## CHNC(CH3)NCH on Al/Co-terminated CoAl(110)
RPBE//rev-vdW-DF2 results
remark: the same calculation in rev-vdW-DF2 missed its lab check
formation energy (against CH4(g), NH3(g) and H2(g)): 6.64 eV

## bare Pt(111), MoO2Cl2 adsorbed on a full inhibitor layer of (dimethylamino)trimethylsilane (bound by SiMe3(NMe2) → SiC5H14N* + ½ H2; 1.8 per nm²), 1.67 nm² cell
transition-state theory on optB88-vdW//r²SCAN+rVV10 results
remark: not checked against measurements; with estimated vibrations
Arrhenius activation energy of molecular desorption (400 °C): 0.58 eV
log10 of the rate constant of molecular desorption in s⁻¹ (250 °C): 10.8
log10 of the rate constant of molecular desorption in s⁻¹ (400 °C): 12.1
log10 of the rate constant of molecular desorption in s⁻¹ (550 °C): 12.9

## Rh_6 adsorbed on NH-for-N substituted TiN(111) (the next N layer fully replaced by NH)
r²SCAN+rVV10 results
remark: an idealized termination; this method missed its lab check; reactions weren't searched for, so a lower one may exist
energy of a form that breaks surface bonds, relative to the lowest intact form: -1.41 eV

## amorphous indium gallium zinc oxide with an atomic ratio of In:Ga:Zn = 2:1:3, O atom (bonded to 1 In, 1 Ga and 1 Zn; 3.88 Å from the defect) at interstitial H (charge +1; as a hydroxyl; nearest metals Zn at 2.3 Å, Zn at 2.3 Å, Zn at 2.7 Å, Zn at 2.7 Å and Ga at 2.8 Å)
LAK on r²SCAN geometries results
remark: such values missed their lab check; a learned potential made the glass; the sign means little, as η is near 1
quadrupole coupling C_Q of ¹⁷O: 3.73 MHz

## MeCHO adsorbed on amorphous Al2O3 with 7.2 OH per nm², coverage 0.90 per nm², reacted: 1 of its C on 1 O, its O on 2 Al, H2O came loose from the slab, and in the surface 2 Al-O and 1 O-H bonds opened and 1 O-H bond formed
rev-vdW-DF2//r²SCAN+rVV10 results
remark: not checked against measurements; one small patch, and a learned potential made the glass; the surface is metastable, as it has a lower form; other products may be lower
reactive adsorption energy from the gas (negative if exothermic): -1.05 eV

## wurtzite GaN with Sc on 12.5% of the cation sites, stress-free, one quasi-random Ga42Sc6N48 cell
DFT-r2SCAN results
remark: not checked against measurements
longitudinal sound speed along c at open circuit: 7.71 km/s

## the reaction AlCl* → Al* + Cl* on Al-terminated Al3Ta(110)
optB88-vdW//rev-vdW-DF2 results
remark: the same calculation in rev-vdW-DF2 missed its lab check; the saddle is mainly another motion than the bond's breaking
activation barrier from the adsorbed reactant: 0.16 eV
energy of the transition state relative to the gas-phase reactant: -1.25 eV

## bare Cu(111), reaction C5H9O2* + H2 → tBuCOOH + H* at a full inhibitor layer of pivalic acid (bound by tBuCOOH → C5H9O2* + ½ H2; 3.4 per nm²), 1.48 nm² cell
RPBE//r²SCAN+rVV10 results
remark: r2SCAN+rVV10 missed its lab check on layers' densities and losses
activation barrier (from the adsorbed state): 0.66 eV
transition-state energy (relative to the separated reactants): 0.90 eV
reaction energy (from the separated reactants to the adsorbed products): 0.17 eV
reaction energy (from the separated reactants to the separated products): -1.63 eV
desorption energy of the gaseous product: -1.80 eV

## Co substituting for Ru at the metastable form of the coincidence interface of RuAl(110) with O-terminated α-quartz SiO2(0001), one solute atom per 1.26 nm², matched at 10:6 surface cells, rotated by 0°, SiO2 strained by 1.1% and -1%
DFT-r2SCAN results
remark: not checked against measurements; an idealized interface, with no sites tried inside the SiO2; the partner has distorted; the clean interface may be only metastable; the host has moments that may be an artifact; the interface was relaxed in a higher electronic state; the solute relaxes over 1 Å off that site
segregation energy from a substitutional site in bulk RuAl (negative if bound) (most stable site): -1.47 eV

## aqueous cleavage of the Si-O bond of Si(CH3)3-OSi(OH)3 (a cluster model of a silylated oxide or low-k film) by NH2OH (by its O), 3 further explicit waters, etchant at 1 mol/L, direct path with no adduct
r²SCAN-D4/SMD//B3LYP-D4 results
remark: this method missed its lab check; the change with temperature is unreliable; a lower path may exist
log10 of the Eyring rate per bond in s⁻¹ (80 °C, 1 mol/L of etchant): -5.8

## extra antimony atom in organosilicate glass (SiCOH) in which every Si bears one methyl group, charge -1, Fermi level at mid-gap, mean over cells' lowest sites
r²SCAN+rVV10 on r²SCAN geometries results
remark: not checked against measurements; the glass is a bond-switching model
solution energy (against bulk Sb): 3.46 eV
solution energy (against a free Sb atom): 0.67 eV

## gas-phase reaction Hf(CH3)2Cp2 + HOSiH2OSiH2OH → Hf(OSiH2OSiH2OH)(CH3)Cp2 + CH4, second reactant: a molecular model of a pair of neighbouring silanols; surface modeled: silica
ωB97X-D3(BJ) results
Hf-O distance (new bond in the first product): 1.98 Å
Hf-O Mayer bond order (new bond in the first product): 0.94
Hirshfeld charge on the Hf in the first product: 0.59 e
H-C distance (new bond in the second product): 1.10 Å
H-C Mayer bond order (new bond in the second product): 1.00

## AlN, C-on-N substitution (C_N), charge +1, spin 1, about C1 symmetry, nucleus: Al with 3 N at 1.85 Å and 1 C at 2.15 Å, 2.15 Å from the atom with the most spin
PBEsol on HSE06 geometries results
quadrupole coupling eQVzz/h of ²⁷Al: 15.9 MHz
net spin on the atom (in its Voronoi cell): 0.068 electrons

## one Al atom on suspended single-layer 1H-MoS2 containing one Mo vacancy
r²SCAN+rVV10 results
remark: this method missed its lab check
binding energy (at its deepest site, against the free atom, positive if bound): 8.08 eV
energy relative to bulk Al (at its deepest site): -4.35 eV
energy relative to an adatom on the pristine sheet (at its deepest site): -6.51 eV

## reaction cyclo[CH(SiCl2)CHCHCHCH]* → (Cp)* + SiCl2* on Sc/Si-terminated ScSi(010) (axes c < a < b)
RPBE//rev-vdW-DF2 results
remark: not checked against measurements; the program warned about an electronic state
reaction energy (each species adsorbed separately): -1.17 eV

## gaseous MoI4, name: molybdenum tetraiodide
ωB97X-D3(BJ) results
Hirshfeld charge on the Mo atom: 0.34 e
Hirshfeld charge on each I atom: -0.09 e
Hirshfeld spin population on the Mo atom: 1.56
Hirshfeld spin population on each I atom: 0.11